DFT results

gaseous Mo(CO)3⁺, doublet, cation of: tricarbonylmolybdenum / ωB97X-D3(BJ) / shortest Mo-C distance (center to ligand) 1.966 Å / longest Mo-C distance (center to ligand) 1.994 Å / smallest C-Mo-C angle 82 degrees / largest C-Mo-C angle 94 degrees
indium-doped wurtzite AlN (50% of cation sites), stress-free, one quasi-random Al24In24N48 cell, single domain / HSE06 (remark: the same calculation in r2SCAN+rVV10 missed its lab check) / piezoelectric constant d33 6.1 pm/V / piezoelectric constant d31 -2.8 pm/V / piezoelectric constant d15 -4.8 pm/V / piezoelectric constant d33,f of a clamped film (along c) 4.20 pm/V
InP (F-43m) with O on 3.7% of the P sites (7.3×10²⁰ cm⁻³), periodic array of neutral dopants, at the undoped r2SCAN+rVV10 lattice, no spin-orbit coupling / TASK on r2SCAN geometries (remark: not checked against measurements; its carriers are neither clearly free nor bound) / computed mean energy of the impurity band in the gap (above the valence band edge) 1.39 eV / computed bottom of the impurity band in the gap (above the valence band edge) 0.56 eV / computed top of the impurity band in the gap (above the valence band edge) 1.74 eV / filling of the impurity band in the gap 50 % / share on O of the impurity band in the gap 8 % / share on O's neighbors of the impurity band in the gap 39 %
the reaction cyclo[C(CH2CH3)(SiH3)CHCHCHCH]* → cyclo[C(CH2CH3)(SiH2)CHCHCHCH]* + H* on Ni-terminated δ-Ni2Si(100) (axes b < a < c) / harmonic transition-state theory on rev-vdW-DF2 (remark: this method missed its lab check on barriers; it probably has a faster way to split) / log10 of the forward rate constant in s⁻¹ (200 °C) 13.0 / log10 of the forward rate constant in s⁻¹ (300 °C) 13.1 / log10 of the forward rate constant in s⁻¹ (400 °C) 13.1 / log10 of the backward rate constant in s⁻¹ (300 °C, per site at unit coverages) 10.9 / log10 of the reaction probability per collision from the gas (300 °C) 0.0
diamond cubic elemental silicon, pair made of substitutional Al and substitutional Al, charge -1, spin 1/2, about D3d symmetry, nucleus: Si with 4 Si at 2.35 to 2.36 Å, 3.74 Å from the atom with the most spin, mean of 6 alike / HSE06 / net spin on the atom (in its Voronoi cell) 0.026 electrons / net s spin on the atom (in its PAW sphere) 0.002 electrons / net p spin on the atom (in its PAW sphere) 0.010 electrons / net d spin on the atom (in its PAW sphere) 0.001 electrons
L12 Al₃Lu, r2SCAN structure / r2SCAN + SOC / ballistic conductance per area (across the (001) plane) 0.572 ×10¹⁵ S/m² / ballistic conductance per area (across the (110) plane) 0.566 ×10¹⁵ S/m² / ballistic conductance per area (across the (111) plane) 0.541 ×10¹⁵ S/m²
cyclo[C(CHCH₃)CCHCHCH]_ads → cyclo[C(CHCH₂)CCHCHCH]_ads + H_ads at the ruthenium (101̄5) surface / rev-vdW-DF2 (remark: this method missed its lab check) / activation barrier from the adsorbed reactant 0.35 eV
nitrogen incorporated in place of oxygen in an amorphous Ga-Zn-O network (Ga-to-Zn ratio of 2 to 1), at an O site originally bonded to Ga at 1.87 Å, Ga at 1.90 Å, Ga at 1.94 Å / HISS (remark: a learned potential made the glass; not checked against measurements, and a related check on crystals missed; one site in one model) / reaction energy of filling the O vacancy (negative if favourable) (from ½N2, charge 0 when empty and -1 when filled, Fermi level at the conduction band minimum) -2.21 eV / reaction energy of filling the O vacancy (negative if favourable) (from ½N2, charge +2 when empty and -1 when filled, Fermi level at the conduction band minimum) -4.25 eV
gallium-doped wurtzite Al₀.₇₅Sc₀.₂₅N (50% of cation sites), stress-free, one quasi-random Ga24Sc12Al12N48 cell / r2SCAN+rVV10 (remark: this method missed its lab check) / electromechanical coupling kt² 9.0 %
loss of F⁻ from gaseous SF₃⁻ to give SF₂ / ωB97M-V//ωB97X-D3(BJ) (remark: not checked against measurements) / dissociation energy at 0 K 2.06 eV
gaseous GeMe2(SiMe3), name: dimethyl(trimethylsilyl)germanium / ωB97M-V//ωB97X-D3(BJ) (remark: not checked against measurements) / adiabatic electron affinity 1.37 eV
monoclinic hafnium dioxide [P2₁/c, #14], Sn incorporated on the Hf sublattice, charge -2 / r2SCAN / Bader charge of O (one atom 2.1 Å from the defect's centre) -1.30 e / Bader charge of O (one atom 2.2 Å from the defect's centre) -1.29 e / Bader charge of O (one atom 2.3 Å from the defect's centre) -1.30 e / Bader charge of O (mean over 2 atoms 2.5 Å from the defect's centre) -1.33 e / Bader charge of O (mean over 2 atoms 2.6 Å from the defect's centre) -1.34 e / Bader charge of Hf (one atom 3.3 Å from the defect's centre) 2.62 e